Crystal, Symmetry, Case, Method, Remark, Semilocal EA [eV], Ionisation potential from a semi-local functional [eV]
KGaSb4, Pnma, (001) surface, r2SCAN+rVV10, from the mean of two faces 1.3 eV apart, 3.34, 3.89
O4 Pb3, "P4_2/mbc, #135", (110) slab, r2SCAN+rVV10, -, 3.52, 5.02
La2 Mo1 O6, "I-42m, #121", (101) slab, r2SCAN+rVV10, about 0.5 eV more on a face of like energy, 2.08, 6.02
Ge2 P2 S6, "Pc, #7", (010) slab, r2SCAN+rVV10, -, 3.76, 6.11
Nd2TeS2, P-3m1, (0001) surface, r2SCAN+rVV10, about 0.8 eV less on a face of like energy; 4f levels left out, 4.10, 5.92
stannite CuZn2GaSe4, "I-42m, #121", (110) slab, r2SCAN+rVV10, -, 4.27, 5.35
As1 Ca1 F1 Mg1 O4, "C2/c, #15", (100) slab, r2SCAN, -, 2.74, 7.85
chalcopyrite AgInSe2, "I-42d, #122", (110) slab, r2SCAN+rVV10, -, 5.15, 5.59